Computed values

In0.125Al0.5625Ga0.3125As/Ga0.9375Al0.0625As, strained to GaAs (001); HSE06+SOC; electron barrier from In0.125Al0.5625Ga0.3125As into Ga0.9375Al0.0625As -0.267 eV; hole barrier from In0.125Al0.5625Ga0.3125As into Ga0.9375Al0.0625As -0.224 eV; calculated Eg(In0.125Al0.5625Ga0.3125As) 1.864 eV; calculated Eg(Al0.0625Ga0.9375As) 1.373 eV
Y0.5Bi0.5Al0.25In0.75O3/KNbO3, strained to KNbO3 (001); a dielectric-dependent hybrid+SOC (remark: this method failed a lab check: barrier for electrons); electron barrier from Y0.5Bi0.5Al0.25In0.75O3 into KNbO3 -1.840 eV
Zn0.8125Cd0.0625Mg0.125Te/GaSb, strained to GaSb (110); HSE06+SOC (remark: this method failed a lab check: barrier for electrons); electron barrier from Zn0.8125Cd0.0625Mg0.125Te into GaSb -0.541 eV
PbHfO3/Ag0.5Na0.5TaO3, strained to La0.5Y0.5ScO3 (001); a dielectric-dependent hybrid+SOC (remark: this method failed a lab check: barrier for electrons); electron barrier from PbHfO3 into Ag0.5Na0.5TaO3 0.059 eV
Ga0.125In0.875As/GaAs0.5625P0.0625Sb0.375, strained to InP (001); HSE06+SOC; electron barrier from Ga0.125In0.875As into GaAs0.5625P0.0625Sb0.375 0.535 eV; hole barrier from Ga0.125In0.875As into GaAs0.5625P0.0625Sb0.375 -0.239 eV; calculated Eg(In0.875Ga0.125As) 0.369 eV; calculated Eg(GaAs0.5625P0.0625Sb0.375) 0.665 eV
β-Al1.5In0.25Ga0.25O3/β-AlGaO3 on β-Ga2O3(001); a dielectric-dependent hybrid+SOC; electron barrier from β-Al1.5In0.25Ga0.25O3 into β-AlGaO3 0.008 eV; calculated Eg(β-Al1.5In0.25Ga0.25O3) 6.210 eV; calculated Eg(β-AlGaO3) 6.044 eV
In0.1875Ga0.8125P0.8125Sb0.1875/Hg0.375Zn0.625S on Ge(110); HSE06+SOC (remark: this method failed a lab check: barrier for electrons); electron barrier from In0.1875Ga0.8125P0.8125Sb0.1875 into Hg0.375Zn0.625S -0.812 eV
PbZrO3/Bi0.5La0.5InO3, strained to BaHf0.5Sn0.5O3 (001); a dielectric-dependent hybrid+SOC (remark: this method failed a lab check: barrier for electrons); electron barrier from PbZrO3 into Bi0.5La0.5InO3 0.464 eV
AgTaO3/BaTiO3 on BaTiO3(001); a dielectric-dependent hybrid+SOC (remark: this method failed a lab check: barrier for electrons); electron barrier from AgTaO3 into BaTiO3 -0.338 eV
MgSe/ZnTe0.5Se0.5, strained to InP (001); HSE06+SOC; electron barrier from MgSe into ZnTe0.5Se0.5 -0.134 eV; hole barrier from MgSe into ZnTe0.5Se0.5 -1.452 eV; calculated Eg(MgSe) 3.524 eV; calculated Eg(ZnSe0.5Te0.5) 1.938 eV
BaSnO3/LaY0.25Lu0.75O3, strained to LaY0.25Lu0.75O3 (001); a dielectric-dependent hybrid+SOC (remark: this method failed a lab check: barrier for electrons); electron barrier from BaSnO3 into LaY0.25Lu0.75O3 4.591 eV
KTa0.25Sb0.75O3/LaAl0.25In0.75O3 on LaAl0.25In0.75O3(001); a dielectric-dependent hybrid+SOC (remark: this method failed a lab check: barrier for electrons); electron barrier from KTa0.25Sb0.75O3 into LaAl0.25In0.75O3 3.195 eV
Cd0.5625Hg0.4375S/InP, strained to InP (110); HSE06+SOC (remark: this method failed a lab check: barrier for electrons); electron barrier from Cd0.5625Hg0.4375S into InP 0.580 eV
Zn0.5625Mg0.4375S0.1875Se0.8125/GaAs0.1875P0.75Sb0.0625, strained to Ge (110); HSE06+SOC (remark: this method failed a lab check: barrier for electrons); electron barrier from Zn0.5625Mg0.4375S0.1875Se0.8125 into GaAs0.1875P0.75Sb0.0625 -0.076 eV
In0.8125Ga0.1875P/InP on InP(110); HSE06+SOC; electron barrier from In0.8125Ga0.1875P into InP 0.024 eV; hole barrier from In0.8125Ga0.1875P into InP 0.051 eV; calculated Eg(In0.8125Ga0.1875P) 1.310 eV; calculated Eg(InP) 1.384 eV
AlAs/In0.6875Al0.3125P on In0.6875Ga0.3125P(001); HSE06+SOC; electron barrier from AlAs into In0.6875Al0.3125P 0.111 eV; hole barrier from AlAs into In0.6875Al0.3125P 0.119 eV; calculated Eg(AlAs) 1.874 eV; calculated Eg(In0.6875Al0.3125P) 2.104 eV
GaAs/AlSb0.3125P0.6875, strained to GaAs (110); HSE06+SOC; electron barrier from GaAs into AlSb0.3125P0.6875 -0.090 eV; hole barrier from GaAs into AlSb0.3125P0.6875 0.192 eV; calculated Eg(GaAs) 1.304 eV; calculated Eg(AlP0.6875Sb0.3125) 1.407 eV
Ge0.59375Si0.40625/Ge0.28125Si0.71875, strained to Si0.5Ge0.5 (110); HSE06+SOC; electron barrier from Ge0.59375Si0.40625 into Ge0.28125Si0.71875 -0.171 eV; hole barrier from Ge0.59375Si0.40625 into Ge0.28125Si0.71875 0.238 eV; calculated Eg(Si0.40625Ge0.59375) 0.925 eV; calculated Eg(Si0.71875Ge0.28125) 0.993 eV
Al0.125Ga0.875As0.375P0.625/AlAs, strained to GaAs (001); HSE06+SOC; electron barrier from Al0.125Ga0.875As0.375P0.625 into AlAs -0.074 eV; hole barrier from Al0.125Ga0.875As0.375P0.625 into AlAs 0.329 eV; calculated Eg(Al0.125Ga0.875As0.375P0.625) 1.717 eV; calculated Eg(AlAs) 1.971 eV
ZnSe/Zn0.125Cd0.25Mg0.625S on ZnSe(001); HSE06+SOC; electron barrier from ZnSe into Zn0.125Cd0.25Mg0.625S 0.071 eV; hole barrier from ZnSe into Zn0.125Cd0.25Mg0.625S 1.163 eV; calculated Eg(ZnSe) 2.323 eV; calculated Eg(Zn0.125Cd0.25Mg0.625S) 3.558 eV
β-Ga1.5Al0.5O3/β-Ga0.75Al1.25O3, strained to β-Ga1.5Al0.5O3 (001); a dielectric-dependent hybrid+SOC; electron barrier from β-Ga1.5Al0.5O3 into β-Ga0.75Al1.25O3 0.762 eV; calculated Eg(β-Ga1.5Al0.5O3) 5.547 eV; calculated Eg(β-Ga0.75Al1.25O3) 6.495 eV
Hg0.4375Zn0.25Cd0.3125Te/Cd0.75Mg0.25Se0.0625Te0.9375, strained to Hg0.6875Zn0.3125Te (001); HSE06+SOC; electron barrier from Hg0.4375Zn0.25Cd0.3125Te into Cd0.75Mg0.25Se0.0625Te0.9375 0.585 eV; hole barrier from Hg0.4375Zn0.25Cd0.3125Te into Cd0.75Mg0.25Se0.0625Te0.9375 0.383 eV; calculated Eg(Hg0.4375Zn0.25Cd0.3125Te) 0.622 eV; calculated Eg(Cd0.75Mg0.25Se0.0625Te0.9375) 1.590 eV
In0.125Ga0.875P0.9375Sb0.0625/Ge, strained to GaAs (110); HSE06+SOC (remark: this method failed a lab check: barrier for electrons); electron barrier from In0.125Ga0.875P0.9375Sb0.0625 into Ge -0.253 eV
Ga0.9375In0.0625P/In0.0625Al0.3125Ga0.625P, strained to GaP (001); HSE06+SOC; electron barrier from Ga0.9375In0.0625P into In0.0625Al0.3125Ga0.625P -0.175 eV; hole barrier from Ga0.9375In0.0625P into In0.0625Al0.3125Ga0.625P 0.181 eV; calculated Eg(In0.0625Ga0.9375P) 2.161 eV; calculated Eg(In0.0625Al0.3125Ga0.625P) 2.166 eV
InP0.9375As0.0625/InP0.3125As0.6875, strained to InP (001); HSE06+SOC; electron barrier from InP0.9375As0.0625 into InP0.3125As0.6875 -0.295 eV; hole barrier from InP0.9375As0.0625 into InP0.3125As0.6875 -0.383 eV; calculated Eg(InAs0.0625P0.9375) 1.309 eV; calculated Eg(InAs0.6875P0.3125) 0.631 eV
Ga0.4375Al0.5625As/Al0.625In0.375P, strained to GaAs (110); HSE06+SOC; electron barrier from Ga0.4375Al0.5625As into Al0.625In0.375P -0.240 eV; hole barrier from Ga0.4375Al0.5625As into Al0.625In0.375P 0.490 eV; calculated Eg(Al0.5625Ga0.4375As) 1.943 eV; calculated Eg(In0.375Al0.625P) 2.192 eV
Pb0.5Ca0.5ZrO3/Ba0.5Sr0.5Zr0.75Hf0.25O3, strained to Ba0.5Sr0.5Zr0.75Hf0.25O3 (001); a dielectric-dependent hybrid+SOC (remark: this method failed a lab check: barrier for electrons); electron barrier from Pb0.5Ca0.5ZrO3 into Ba0.5Sr0.5Zr0.75Hf0.25O3 -0.041 eV
AlSb0.1875As0.8125/In0.3125Al0.0625Ga0.625As, strained to InP (001); HSE06+SOC; electron barrier from AlSb0.1875As0.8125 into In0.3125Al0.0625Ga0.625As -0.544 eV; hole barrier from AlSb0.1875As0.8125 into In0.3125Al0.0625Ga0.625As -0.236 eV; calculated Eg(AlAs0.8125Sb0.1875) 1.491 eV; calculated Eg(In0.3125Al0.0625Ga0.625As) 0.711 eV
Mg0.75Hg0.25S/Mg0.875Hg0.125S, strained to GaAs (001); HSE06+SOC; electron barrier from Mg0.75Hg0.25S into Mg0.875Hg0.125S 0.308 eV; hole barrier from Mg0.75Hg0.25S into Mg0.875Hg0.125S 0.227 eV; calculated Eg(Hg0.25Mg0.75S) 2.880 eV; calculated Eg(Hg0.125Mg0.875S) 3.415 eV
GaAs/Si0.03125Ge0.84375Sn0.125, strained to Ge (110); HSE06+SOC (remark: this method failed a lab check: barrier for electrons); electron barrier from GaAs into Si0.03125Ge0.84375Sn0.125 -0.167 eV
In0.6875Ga0.3125As0.25P0.75/InP, strained to InP (001); HSE06+SOC; electron barrier from In0.6875Ga0.3125As0.25P0.75 into InP 0.053 eV; hole barrier from In0.6875Ga0.3125As0.25P0.75 into InP 0.199 eV; calculated Eg(In0.6875Ga0.3125As0.25P0.75) 1.131 eV; calculated Eg(InP) 1.384 eV
CdTe0.0625Se0.9375/GaSb, strained to GaSb (110); HSE06+SOC (remark: this method failed a lab check: barrier for electrons); electron barrier from CdTe0.0625Se0.9375 into GaSb 0.650 eV